Calculated properties

1. N adatom overlayer on Ni/Si-terminated NiSi(111), lateral cell area: 1.16 nm²: RPBE//rev-vdW-DF2 (remark: not checked against measurements; the surface itself rearranges; at best metastable in rev-vdW-DF2; lies above a mixture of thinner and denser layers in rev-vdW-DF2; may be far too high, as forms that rebuild the surface were set aside) average formation energy per adsorbate at a coverage of 13.0 nm⁻², relative to gas-phase N2 -0.01 eV
2. clean Mo(110), O atom (bonded to C, and to 2 Mo of the surface) of intact adsorbed RuCpEt(CO)2, coverage = 0.89/nm2: RPBE ΔSCF on r2SCAN+rVV10 geometries (remark: its lab check passed, but had no case like this) O 1s BE (vs. E_F, one-point calibration to experiment) 531.41 eV
3. an O vacancy with added NH near the interface of amorphous Al2O3 on amorphous InGaZn4O7, 0.2 Å into the amorphous Al2O3 from interface 1: HISS (remark: one site in one model; a nearby site is lower; a lower state of another sort isn't counted; a lower structure may be missing; the passivant doesn't stay bonded at the defect; not checked against measurements) binding energy (positive if bound) relative to a free NH radical, charge +2 before and after 2.10 eV, BE w.r.t. free NH radical (E_F at amorphous InGaZn4O7 VB maximum, positive = bound) 2.10 eV
4. wurtzite AlN:Zr with 6.25% cation-site substitution and 2.08% of cation sites vacant for charge compensation, zero stress, single Al44Zr3N48 SQS, monodomain state: r2SCAN+rVV10 clamped-ion term e33^(0) -0.42 C m⁻², e33 − e33^(0), with e33^(0) the clamped-ion term 2.51 C m⁻², clamped-ion C33 443 GPa
5. reaction Ti(cyclo[CCHCHCHCH])(Cp)* → Ti(Cp)* + cyclo[CCHCHCHCH]* on Si-terminated C49-TiSi2(021) (axes a < c < b): harmonic transition-state theory on optB88-vdW//rev-vdW-DF2 (remark: the same calculation in rev-vdW-DF2 missed its lab check on barriers; the surface itself rearranges) log10 of the forward rate constant in s⁻¹ at 200 °C 2.2, log10 of the forward rate constant in s⁻¹ at 300 °C 4.2, log10 of the forward rate constant in s⁻¹ at 400 °C 5.5, log10 of the reverse rate constant in s⁻¹ at 300 °C, per site at unit coverages 6.2
6. scandium trialuminide (Al3Sc), {100}-microfaceted close-packed step (A step) on the (111) surface, L12 structure, unreconstructed, one layer high, from the vicinal (112) surface with terraces 6.7 Å wide, lowest-energy edge termination in PBEsol at midway chemical potentials, whose least coordinated atom is Sc with 7 neighbours, with 0.33 more Sc atoms per period than the crystal and its terraces would have, for the Al atom with 10 neighbours within 3.46 Å: PBEsol outward relaxation perpendicular to the vicinal surface relative to the bulk-terminated position 0.10 Å, mean signed deviation of bond lengths from their bulk values 0.5 %
7. sublimation 1/2 Al2(C5H10N)2H4(s) → AlC5H12N(g) (C5H10N has SMILES C1CC[N-]CC1), crystalline molecular solid, P21/c symmetry, primitive-cell Z = 2: rev-vdW-DF2 (remark: this method missed its lab check on differences between like compounds; this functional's sublimation energies depend on the pseudopotentials) ΔE_sub (static, no vibrations) 167.9 kJ/mol, sublimation enthalpy ΔH_sub at 298 K 161.4 kJ/mol
8. neutral Ar atom interacting with a neutral Ga atom in vacuum, lowest-energy state found, with respect to the isolated atoms: scalar-relativistic PBE0 (remark: not checked against measurements) interaction energy at a separation of 0.2 Å 10434.7 eV, interaction energy at a separation of 0.25 Å 6419.0 eV, interaction energy at a separation of 0.3 Å 4136.2 eV, interaction energy at a separation of 0.35 Å 2801.8 eV, interaction energy at a separation of 0.4 Å 1987.9 eV, interaction energy at a separation of 0.45 Å 1462.0 eV
9. bare TiN(100), reaction [C4H7O]* + MoCl5 → Cl* + [C4H7O]MoCl4* at a full inhibitor layer of butanal (bound by butanal → C4H7O* + ½ H2; 5.6 per nm²), less one molecule per cell,, 1.78 nm² cell, gas at 10 Pa: transition-state theory on r2SCAN+rVV10 (remark: not checked against measurements; an upper limit; with estimated vibrations) log10 γ (γ = reaction probability per collision) at 400 °C 0.0
10. gas-phase reaction W(NtBu)2(OiPr)2 → W(NtBu)2H(OiPr) + Me2CO: r2SCAN-D4//PBE0-D3(BJ) (remark: not checked against measurements) reaction enthalpy at 298 K 151.2 kJ/mol
11. AlClF2 surface species on an Al3Ta(110) slab with aluminum termination: RPBE//rev-vdW-DF2 (remark: the same calculation in rev-vdW-DF2 missed its lab check) ΔE_ads (negative for stable adsorption) -1.75 eV, ΔE_form (ref. Al(s), HCl(g), HF(g), H2(g)) -5.07 eV
12. amorphous Al2O3, reaction Al-O + NH3 → Al-NH2 + H-O of one molecule with one Al-O bond, at one 1.75 Å bond picked for a low product, with the attacked Al bonded to 4 O, and the leaving O to 2 Al at an angle of 141° to the bond, in the product: r2SCAN+rVV10 (remark: a learned potential made the glass; other bonds change too; the molecule splits at another bond first; the attacked bond doesn't fully break) q_Bader(attacked Al) 2.48 e, AIM charge on the departing oxygen atom -1.50 e, Bader charge of the nitrogen from the molecule -1.72 e, net Bader charge on the transferring H 0.64 e
13. GaAs (F-43m) with N replacing 3.12% of the As atoms (6.9×10²⁰ cm⁻³), periodic dopants in the neutral charge state, lattice vectors of the r2SCAN-relaxed undoped host, spin-orbit effects omitted: r²SCAN (remark: not checked against measurements) host-band free-carrier count per dopant 0.00
14. AlN in P63mc, wurtzite structure, in tension along [0001], other stresses relaxed: r²SCAN lateral strain in the [2-1-10] direction at 1% elongation -0.2 %, lateral strain in the [2-1-10] direction at 2.5% elongation -0.4 %, lateral strain in the [2-1-10] direction at 5% elongation -0.8 %, lateral strain in the [2-1-10] direction at 7.5% elongation -1.0 %, lateral strain in the [2-1-10] direction at 10% elongation -1.2 %, lateral strain in the [2-1-10] direction at 12.5% elongation -1.3 %
15. aqueous [Ni(C4H13N3)(H2O)3]²⁺, octahedral, triplet, ligand bound by 3 amine N; ligand, in any protonation state: diethylenetriamine: B3LYP-D4/C-PCM with 12 explicit outer waters mean Ni–N_amine distance 2.109 Å, mean nickel–oxygen distance for inner-sphere water ligands 2.138 Å, number of hydrogen bonds accepted from the solute by outer-shell water molecules 7, number of hydrogen bonds donated to the solute by outer-shell water molecules 2
16. gas-phase ligand exchange via proton transfer NbCl5 + HN(CH3)2 → Nb(N(CH3)2)Cl4 + HCl: CCSD(T)//ωB97X-D3(BJ) (remark: the same calculation in ωB97M-V missed its lab check on transition metals' reaction enthalpies) enthalpy of reaction at 298 K -15.3 kJ/mol